Simulation summary

We ran r²SCAN on a stack of monoclinic HfO2(001) between Ti3AlC(001) electrodes (interface no. 1) (remark: one small model of the interface; the same calculation in HSE06 failed its lab check on electron barriers) and found that its hole barrier from the Fermi level to the oxide's VBM is 4.02 eV.
When the gas-phase reaction PH2Et → PH2 + Et is calculated with a collision-limit estimate on r2SCAN-D4//PBE0-D3(BJ) (remark: not checked against measurements), the log10 of an upper bound on the high-pressure rate constant in s⁻¹ (200 °C) is -9.8, the log10 of an upper bound on the high-pressure rate constant in s⁻¹ (300 °C) is -4.7 and the log10 of an upper bound on the high-pressure rate constant in s⁻¹ (400 °C) is -1.2.
When the loss of one H atom from adsorbed NH₃ to the Ir(111) surface, leaving NH₂* and H*, at a fluorine precoverage of 13.6 atoms per nm² (1.03 nm² of surface per periodic cell) is calculated with harmonic transition-state theory on rev-vdW-DF2 (remark: this method missed its lab check on clean surfaces' barriers), the log10 of the forward rate constant in s⁻¹ (200 °C) is -8.1, the log10 of the forward rate constant in s⁻¹ (300 °C) is -4.3, the log10 of the forward rate constant in s⁻¹ (400 °C) is -1.6 and the log10 of the backward rate constant in s⁻¹ (300 °C, per site at unit coverages) is 6.6.
We ran ωB97X-D3(BJ) on gaseous IrF2Cl (name: chlorodifluoroiridium) and found that its Hirshfeld charge on the Ir atom is 0.47 e, its Hirshfeld charge on each F atom is -0.19 e, its Hirshfeld charge on the Cl atom is -0.08 e, its Hirshfeld spin population on the Ir atom is 1.49, its Hirshfeld spin population on each F atom is 0.20 and its Hirshfeld spin population on the Cl atom is 0.11.
We ran r2SCAN+rVV10 on rescaled r2SCAN geometries on a neutral vacant Al site in Al3 Ti1 in I4/mmm (lowest-energy Al site, referenced to elemental Al) (remark: not checked against measurements) and found that its formation energy is 2.61 eV.
We ran LAK on r2SCAN geometries on an In atom (bonded to 6 O at 2.11 to 2.38 Å) in amorphous In-Ga-O with In:Ga = 1:2 (pristine structure from quench run 2) (remark: such values missed their lab check, which had only other elements; a learned potential made the glass; the sign means little, as η is near 1) and found that its quadrupole coupling C_Q of ¹¹⁵In is 163 MHz.
When gaseous AlMeBr2 (name: dibromo(methyl)aluminium) is calculated with ωB97M-V//ωB97X-D3(BJ) (remark: not checked against measurements), the adiabatic electron affinity is 0.87 eV and the anion vertical detachment energy is 1.96 eV.
When one H2O molecule in SiO₂ (amorphous, Si:OH = 6:1, model formula Si₃₆O₇₅H₆) (at one supercell's bottleneck, ringed by 7 Si and 7 O atoms and centred 2.04 Å from the nearest atom of the empty host, with a closest H–O contact of 1.97 Å) is calculated with transition-state theory on r2SCAN+rVV10 (remark: not checked against measurements; the glass is a bond-switching model; may hold only below about 10^1 Pa; uncertain by an order of magnitude or more; a real film may be far more permeable), the log10 of the permeability in mol/(m s Pa) (that cell's, dilute gas, 25 °C) is -18.0.
We ran ωB97M-V//ωB97X-D3(BJ) on the gas-phase reaction MoOF4 + B(OH)(OSiH3)2 → MoO(OB(OSiH3)2)F3 + HF (second reactant: a molecular model of boron's hydroxyl; surface modeled: silica) (remark: not checked against measurements) and found that its activation enthalpy at 298 K (from separated reactants, singlet path) is 27.1 kJ/mol.
When an unsupported 0.44-nm-thick nanosheet with (112̄0) faces, made of N1 Ta1 in P6̄m2 (3-monolayer film, J ∥ [11̄00], 300 K) is calculated with PBEsol on rescaled r2SCAN geometries (remark: not checked against measurements), the ballistic conductance per width is 3.99 G₀/nm, the ballistic conductance per cross-sectional area is 0.706 ×10¹⁵ S/m², the ratio to the bulk's ballistic conductance per area is 15.2, the ratio to the bulk's conductivity (at the same constant relaxation time) is 15.1 and the share of the ballistic conductance in the majority spin channel is 45 %.
We ran HSE06 on r2SCAN geometries on an O atom (bonded to 4 Zn; 2.83 Å from the defect) at an O vacancy holding two H (charge 0; as two H on metals; the missing O was bonded to 1 In, 1 Ga and 2 Zn; nearest metals Ga at 1.8 Å, Zn at 1.8 Å, Zn at 2.5 Å, In at 2.9 Å and Zn at 3.5 Å) in amorphous In-Ga-Zn-O (In:Ga:Zn = 1:3:6) (remark: such values missed their lab check; a learned potential made the glass; includes a lasting rearrangement of the glass) and found that its quadrupole coupling C_Q of ¹⁷O is 1.81 MHz.
We ran vdW-DF2 on InMe2(OiPr) adsorbed on bare Cu(111) (associative (non-dissociative) adsorption at 0.67 nm⁻²) (remark: at best metastable, as a reacted form is lower in r2SCAN+rVV10) and found that its shortest bond from adsorbate In to surface Cu is 2.81 Å.
We ran HSE06 ΔSCF on r2SCAN geometries on a Zn atom (neighbours O at 1.97, 1.98 and 2.03 Å; H at 1.68 Å; nearest metal Zn at 2.91 Å; 1.68 Å from the defect) at an O vacancy holding one H (charge +1; as H on metal; the missing O was bonded to 1 In and 3 Zn; nearest metals Zn at 2.0 Å, Zn at 2.0 Å, In at 2.4 Å, Zn at 2.4 Å and Zn at 3.2 Å) in amorphous In-Zn-O with In:Zn = 1:3 (remark: not checked against measurements; a learned potential made the glass; without the cell's charged background, about 0.2 eV higher per unit of positive charge) and found that its core-level Zn 2p binding-energy shift (relative to its element's mean in the defect-free film) is 0.41 eV.
We ran HSE on an O vacancy filled by one H in amorphous In-Ga-Zn oxide, In:Ga:Zn atomic ratio 1:4:1 (24 potential electron traps sampled, Fermi level at the conduction band bottom) (remark: a learned potential made the glass; not checked against measurements) and found that its share of sites whose stable charge is +1 is 100 %.
We ran transition-state theory with Eckart tunneling on PW6B95-D3(BJ)//ωB97X-D3(BJ) on the homogeneous gas reaction SiH₃N(CH₃)₂ + H → SiH₂N(CH₃)₂ + H₂ (abstraction by H) and found that its log10 of the rate constant in cm³ molecule⁻¹ s⁻¹ (100 °C, high-pressure limit) is -10.9, its log10 of the rate constant in cm³ molecule⁻¹ s⁻¹ (200 °C, high-pressure limit) is -10.8, its log10 of the rate constant in cm³ molecule⁻¹ s⁻¹ (300 °C, high-pressure limit) is -10.7 and its log10 of the rate constant in cm³ molecule⁻¹ s⁻¹ (400 °C, high-pressure limit) is -10.6.
We ran HSE06 (relaxed in HSE06) on F interstitial in amorphous In-Ga-Zn-O (In:Ga:Zn = 3:1:2) (site occupied as fluoride at defect charge -1, In cations 2.26, 2.27 and 2.48 Å from F, electron chemical potential at the CBM, ½F₂ reference state) (remark: a learned potential made the glass; not checked against measurements; one site in one model; includes a lasting rearrangement of the glass) and found that its formation energy (charge -1) is -2.73 eV.
We ran r2SCAN+rVV10 on O₃ on am-HfO₂ with a surface OH concentration of 6.7×10¹⁴ cm⁻² (associative (non-dissociative) adsorption at 0.84 nm⁻²) (remark: the gap nearly closes, so it's sensitive to the cell and method; one small patch, and a learned potential made the glass) and found that its deformation energy of the surface is 0.67 eV, its deformation energy of the adsorbate is 0.22 eV, its interaction energy of the deformed adsorbate and surface is -1.80 eV, its nonlocal dispersion term of the adsorption energy is -0.22 eV, its zero-point energy change on adsorption is 0.04 eV and its highest harmonic wavenumber of the adsorbate is 1103 cm-1.
When cyclo[CH₂CH₂CH₂CH₂CH₂CH₂]* + * → cyclo[CH₂CH₂CH₂CH₂CH₂CH]* + H* over Mo(110) is calculated with RPBE//rev-vdW-DF2, the energy of the transition state relative to the gas-phase reactant is 1.32 eV.
We ran PBEsol on HSE06 geometries on a N interstitial defect in ordered Hf₀.₅Zr₀.₅O₂ in Pc (polar orthorhombic phase, Hf and Zr in alternate (001) planes, charge -2, spin 1/2, about C1 symmetry, nucleus: Hf with 7 O at 2.06 to 2.35 Å and 1 N at 2.46 Å, 2.46 Å from the atom with the most spin) (remark: this charge is never the stable one; the isotropic part lacks core polarization) and found that its isotropic ¹⁷⁷Hf hyperfine coupling a is 30.2 MHz and its axial ¹⁷⁷Hf hyperfine coupling b (A∥ = a + 2b) is 4.64 MHz.
We ran r2SCAN+rVV10 on the etch reaction GaF3(s) + PMe3(g) → GaF3(PMe3)(g) of bulk GaF3 in R-3c and found that its overall reaction energy per atom removed is 1.08 eV.
When an O atom (bonded to O and Si of the surface) of reacted atomic O (turned into HO2 (with OH from the slab, on Si)) on α-quartz SiO2(0001) with 9.7 geminal silanols per nm² (coverage 0.70 per nm²) is calculated with HSE06 ΔSCF on r2SCAN+rVV10 geometries (remark: its lab check passed, but had no case like this; other products may be lower; less sure, as electrons probably drifted into a level that the hole pulls down), the core-level O 1s binding energy (from the vacuum level of the adsorbate-free surface, calibrated to one measured line) is 539.28 eV and the core-level O 1s binding-energy shift (relative to the substrate's own line) is 1.30 eV.
When the reaction Mg-O + HF → Mg-F + H-O of one molecule with one Mg-O bond in amorphous-phase MgSiO₃ (at one 3.05 Å bond picked as typical, with the attacked Mg bonded to 5 O, and the leaving O to 2 Si at angles of 77° and 149° to the bond) is calculated with r2SCAN+rVV10 (remark: barely checked against measurements; a learned potential made the glass; other bonds change too; probably about 0.2 eV too low, to judge by coupled cluster on molecules; the search is unsure in glasses with a metal; the attacked bond doesn't fully break; counted from a lower form of the glass), the transition-state energy (relative to the free gas and the empty glass) is 0.39 eV.
We ran DD-r2SCAN on a Pd substitutional on Al in α-Al₂O₃ (lowest-energy structure taken separately for each charge) (remark: the supercell may bias an open shell's anisotropy; not checked against measurements) and found that its slope of the formation energy with tensile biaxial strain in the (001) plane (charge 0) is -199 meV/%, its slope of the formation energy with tensile strain under uniaxial stress along [100] (charge 0, minimum over orientations) is -101 meV/% and its slope of the formation energy with tensile strain under uniaxial stress along [100] (charge 0, maximum over orientations) is -42 meV/%.
We ran rev-vdW-DF2 on the reaction SiHI2* → SiI2* + H* on Co/Si-terminated CoSi2(110) (remark: this method missed its lab check) and found that its activation barrier from the adsorbed reactant is 0.25 eV.